Calculated properties

Crystal & Space group & Case & Functional & Remark & Surface energy [J m-2] \\
\hline
Hg₈In (101̄) & C2/m, No. 12 & - & r2SCAN+rVV10 & perhaps lowered by a distortion & 0.48 \\
MgZr3N & Pm-3m & (221) surface & DFT-r2SCAN & - & 1.97 \\